Calculated properties

| crystal | symmetry | case | functional | remark | work function [eV] |
|---|---|---|---|---|---|
| Zr2Ag3 | P4/nmm | (100) surface, 5.2 Å film | DFT (PBEsol) | - | 3.9 |
| GdHg | Pm-3m | (110)-oriented surface, t_film = 13.1 Å | r2SCAN meta-GGA | - | 3.4 |
| Ru2RhCoAl4 | R3m | (11-20)-oriented surface, t_film = 4.2 Å | HSE06 hybrid DFT | - | 4.6 |
| TaSnPtS6 | - | neutral S vacancy (next to 1 Pt and 2 Sn) in a sheet, 27-atom cell | rev-vdW-DF2 | doubtful | 5.3 |
| Au3InSb2 | I4/mmm | (110) surface, 8.4 Å film | HSE06 hybrid DFT | - | 4.4 |
| Pt2AgZn2 | - | (100) film, about 7 Å thick (on the ordered crystal's own axes), with Ni for the outermost Pt | DFT-LDA | - | 4.6 |
| Fe8Si | I4/mmm | (100) surface, 10.9 Å film | DFT (PBEsol) | doubtful | 4.2 |
| RhAuIn4 | - | (101)-oriented film, slab thickness ca. 7 Å, Miller indices {111} referred to the underlying cubic lattice | r2SCAN meta-GGA | - | 4.1 |
| InGaAsSb | P4mm | (110)-oriented surface, t_film = 8.1 Å | DFT (PBEsol) | - | 4.1 |
| KRhSe2 | R3m | (11-20)-oriented surface, t_film = 3.8 Å | r2SCAN+D3(BJ) | - | 3.7 |
| Sc4SbTe3 | I4/mmm | (100)-oriented surface, t_film = 5.8 Å | DFT-LDA | - | 4.0 |
| V7Co6 | - | (10-11)-oriented film, t ≈ 8 Å, outermost Co atoms replaced with Ni | BEEF-vdW | doubtful: the cells may differ in a second way, such as a distortion that only some of them made, so their differences needn't come from the stated change | 4.4 |
| Ca2MgPd2 | Immm | (100)-oriented surface, t_film = 8.6 Å | r2SCAN meta-GGA | - | 3.2 |
| Mg4Au3In | R-3m | (10-10)-oriented surface, t_film = 6.8 Å | HISS | doubtful: the cells may differ in a second way, such as a distortion that only some of them made, so their differences needn't come from the stated change | 3.9 |
| TiAs | P213 | (001) surface, 7.5 Å film | DFT (PBEsol) | - | 4.1 |
| Y4Ir2Pd | R-3m | (0001)-oriented surface, t_film = 15.6 Å | r2SCAN meta-GGA | - | 2.5 |